First-principles data

H-decorated O vacancy near the interface of amorphous HfO2 on amorphous SiO2 (5.5 Å into the amorphous SiO2 from interface 1) was studied in HSE06 (remark: one site in one model; not checked against measurements), where its binding energy of H relative to a free H atom (positive if bound), charge state +1 before and after binding equals 3.89 eV, its binding energy of H relative to a free H atom (positive if bound), charge state 0 before and after binding equals 0.24 eV and its energy gain on capture of a free H atom (positive if bound), Fermi level at the centre of the a-HfO2 gap equals 1.88 eV.

An O atom (bonded to 1 In and 2 Ga; 3.25 Å from the defect) at an O vacancy holding one H (charge -1; as H on metal; the missing O was bonded to 2 In and 2 Ga; nearest metals Ga at 1.8 Å, In at 2.4 Å, Ga at 2.5 Å, In at 3.1 Å and In at 3.3 Å) in amorphous In-Ga-Zn-O (In:Ga:Zn = 2:3:1) was studied in LAK on r2SCAN geometries (remark: such values missed their lab check; a learned potential made the glass; it may ionize in a larger cell; metals trap two of the electrons, and in HSE06 such forms are almost never as stable as charge +1), where its C_Q (e²qQ/h) of ¹⁷O equals 5.39 MHz.